First-principles data

DFT (PBEsol) gives AlTaW2 (Immm) an elastic Debye temperature of 248.2 K.

DFT (r2SCAN) predicts that B4Mg11MnN12 (Cm) (closely spaced dopants) (remark: doubtful: the reference from which the result counts may be unsound) has an interaction energy of the pair (negative for attraction) of -0.614 eV.